{"compound": "barium lead fluoride (BaPbF4)", "space_group": "P4/nmm", "method": "r²SCAN+D3(BJ)", "volume [Å³/atom]": 17}
{"compound": "ZrTa2C3", "space_group": "Immm", "method": "vdW-DF-cx", "density of states within about 0.4 eV of the Fermi level [states/eV per atom]": 0.284}
{"compound": "scandium niobium oxide (Sc2NbO5)", "space_group": "Cmc21", "method": "PBEsol", "volume [Å³/atom]": 13}
{"compound": "Zn3GeO4", "space_group": "Cm", "system": "at 8 gigapascals", "method": "PBE", "volume [Å³/atom]": 12}
{"compound": "anti-K2NiF4-type Sr4P2O", "system": "+4.5% biaxial strain parallel to (001)", "method": "r2SCAN", "calculated smallest direct gap [eV]": 1.644}
{"compound": "strontium zirconium tin oxide (Sr2ZrSnO6)", "space_group": "I4/m", "system": "(001) in-plane biaxial strain of +1.5%, no out-of-plane cell relaxation", "method": "r2SCAN", "energy relative to the unstrained cell [meV/atom]": 6.276, "mean in-plane stress, positive in tension [GPa]": 5.017}
{"compound": "bismuth tantalum selenide (BiTaSe4)", "system": "atomically thin sheet, uniaxial strain of +1% in the sheet plane, transverse to the shortest primitive vector", "method": "optB88-vdW", "work function [eV]": 5.7}
{"compound": "lanthanum ruthenium bismuth oxide (LaRu2BiO6)", "space_group": "R32", "method": "PBEsol", "magnetic moment [μB/atom]": 0.2}
{"compound": "manganese tungsten phosphide (MnWP2)", "space_group": "P-6m2", "system": "at 3 gigapascals", "method": "PBEsol", "density of states within about 0.4 eV of the Fermi level [states/eV per atom]": 0.497, "largest spin moment on one atom [μB]": 1.444}
{"compound": "Cd2SeS", "space_group": "P-4m2", "method": "Stillinger-Weber (force field)", "bulk modulus [GPa]": 57}
{"compound": "Nb3Ta2C2N3", "space_group": "Amm2", "system": "+1.2% biaxial strain parallel to (001)", "method": "r2SCAN", "longest distance from N to its first shell of neighbours [Å]": 2.273, "strain normal to the (001) plane [%]": -0.692}
{"compound": "SnSeTe", "system": "atomically thin sheet, fixed WSeTe cell", "method": "LDA", "remark": "doubtful", "work function [eV]": 5.7}
{"compound": "WMoO6", "space_group": "P4/mmm", "system": "at 6 GPa", "method": "HSE06@PBE", "calculated band gap [eV]": 1.8}
{"compound": "CrPb2O5", "space_group": "C2/m", "method": "r2SCAN", "remark": "without LO-TO splitting", "highest zone-center phonon [cm-1]": 907}
{"compound": "MnNb4C2S4", "space_group": "P2/m", "system": "under uniaxial strain of +2% in the [100] direction", "method": "PBEsol", "lattice constant a [Å]": 5.759, "lattice constant b [Å]": 3.247, "lattice constant c [Å]": 8.465, "density [g/cm³]": 6.234, "mean distance to the nearest neighbour [Å]": 2.246, "shortest distance from C to its first shell of neighbours [Å]": 2.186}
{"compound": "tin silicide (SnSi7)", "space_group": "Pmm2", "system": "fixed GeSi7 cell", "method": "SevenNet-l3i5 (machine-learned potential)", "bulk modulus [GPa]": 96}
{"compound": "tungsten aluminum nitride (WAlN2)", "space_group": "P3m1", "system": "-1.5% biaxial strain parallel to (0001)", "method": "r2SCAN", "density of states within about 0.2 eV of the Fermi level [states/eV per atom]": 0.648, "mean Fermi velocity [10⁵ m/s]": 2.427}
{"compound": "intermetallic TaNbW2", "space_group": "P2/m", "system": "under uniaxial strain of -3% in the [010] direction", "method": "MACE-MPA-0 (machine-learned potential)", "volume [Å³/atom]": 17}
{"compound": "Mo2Ta2SeTe7", "space_group": "Pm", "system": "(001) in-plane biaxial strain of +2.25%, no out-of-plane cell relaxation", "method": "LDA", "calculated band gap [eV]": 0.0}
{"compound": "Pb2BeS2Se", "space_group": "P3m1", "method": "PBEsol", "density [g/cm³]": 6.835, "mean distance to the nearest neighbour [Å]": 2.582, "lattice constant a [Å]": 3.828, "lattice constant c [Å]": 10.85, "mean distance from the Be site to its 6 nearest neighbours [Å]": 2.651}
{"compound": "manganese selenide (MnSe2)", "space_group": "Pa-3", "system": "ferromagnetically ordered", "method": "SCAN", "remark": "doubtful", "volume [Å³/atom]": 20}
{"compound": "magnesium zinc oxide (Mg3ZnO4)", "space_group": "Cmmm", "system": "-3% biaxial strain parallel to (001)", "method": "HSE06@PBE", "calculated band gap [eV]": 5.6}
{"compound": "V3Ta2CN4", "space_group": "Cm", "system": "fixed Ta2Nb3CN4 cell", "method": "PBEsol", "mean distance to the nearest neighbour [Å]": 2.173, "mean distance from the V site to its 6 nearest neighbours [Å]": 2.210}
{"compound": "cadmium zinc sulfide (Cd5ZnS6)", "space_group": "P3m1", "system": "(0001) in-plane biaxial strain of +1%, no out-of-plane cell relaxation", "method": "PBEsol", "lowest optical phonon at the zone centre (negative if imaginary) [cm⁻¹]": 27.50}
{"compound": "In6TeS5", "system": "atomically thin sheet, uniaxial strain of +0.75% parallel to the shortest primitive vector", "method": "r²SCAN+rVV10", "calculated smallest direct gap [eV]": 2.404}
{"compound": "intermetallic MnFePtNi9", "space_group": "P4mm", "method": "MACE-MPA-0 (machine-learned potential)", "lowest optical phonon at the zone centre (negative if imaginary) [cm⁻¹]": 89.92}
{"compound": "copper tin oxide (CuSnO2)", "system": "atomically thin sheet, under an in-plane biaxial strain of +2.25%", "method": "PET-OMAD-S (machine-learned potential)", "lowest optical phonon at the zone centre (negative if imaginary) [cm⁻¹]": 151.3}
{"compound": "B2AlSb3", "space_group": "P3m1", "method": "PBE", "density of states within about 0.4 eV of the Fermi level [states/eV per atom]": 0.090}
{"compound": "MoSeTe", "space_group": "P-6m2", "method": "r²SCAN+D3(BJ)", "bulk modulus [GPa]": 46}
{"compound": "NbWAl10", "space_group": "R-3", "system": "-1% uniaxial strain along [0001]", "method": "r2SCAN", "mean transverse strain [%]": 0.214}
{"compound": "half-Heusler PtMgSb", "method": "PBEsol", "density [g/cm³]": 9.184, "mean distance to the nearest neighbour [Å]": 2.716, "lattice constant a [Å]": 6.272, "mean distance from the Mg site to its 4 nearest neighbours [Å]": 2.716, "experiment": "a = 6.263 Å (filled zincblende type)"}
{"compound": "silver tantalum oxide (AgTaO3)", "space_group": "Pm-3m", "system": "fixed KTaO3 cell", "method": "GW (G₀W₀@PBE)", "calculated band gap [eV]": 2.5}